## Mg3Zn12AlOF31 [Cm]
derived from HSE06, and from the study of self-trapping (r2SCAN+rVV10, with the carrier's self-interaction removed) results
calculated Eg − STH level depth: 1.82 eV

## SiSF2 [Amm2]
derived from HSE06, and from the study of self-trapping (r2SCAN+rVV10, with the carrier's self-interaction removed) results
calculated Eg − STH level depth: 3.98 eV

## Ba2Nb2TeO10 [Pbca]
derived from HSE06, and from the study of self-trapping (r2SCAN, with the carrier's self-interaction removed) results
calculated Eg − STH level depth: 2.88 eV

## weberite strontium pyroantimonate
derived from HSE06, and from the study of self-trapping (r2SCAN, with the carrier's self-interaction removed) results
calculated Eg − STH level depth: 1.81 eV

## Li2CuPO4 [Pmn21]
derived from HSE06, and from the study of self-trapping (r2SCAN, with the carrier's self-interaction removed) results
calculated Eg − STH level depth: 2.03 eV

## Ga2Ge2O7 [C2/c]
derived from HSE06, and from the study of self-trapping (r2SCAN, with the carrier's self-interaction removed) results
calculated Eg − STH level depth: 2.21 eV

## K3Na(SeO4)2 (tripotassium sodium diselenate) [C2/c]
derived from HSE06, and from the study of self-trapping (r2SCAN, with the carrier's self-interaction removed) results
calculated Eg − STH level depth: 3.53 eV

## hexagonal dilithium peroxide
derived from HSE06, and from the study of self-trapping (r2SCAN, with the carrier's self-interaction removed) results
calculated Eg − STH level depth: 2.23 eV

## Li2Mg22N7F25 [Amm2]
derived from HSE06, and from the study of self-trapping (r2SCAN+rVV10, with the carrier's self-interaction removed) results
calculated Eg − STH level depth: 2.35 eV

## Cs3Cu2Br5 [Pnma]
derived from HSE06, and from the study of self-trapping (r2SCAN+rVV10, with the carrier's self-interaction removed) results
calculated Eg − STH level depth: 2.87 eV

## Hg2Te2O7 [C2/c]
derived from HSE06, and from the study of self-trapping (r2SCAN, with the carrier's self-interaction removed) results
calculated Eg − STH level depth: 2.17 eV

## RbSbO3 [P6322]
derived from HSE06, and from the study of self-trapping (r2SCAN+rVV10, with the carrier's self-interaction removed) results
calculated Eg − STH level depth: 1.79 eV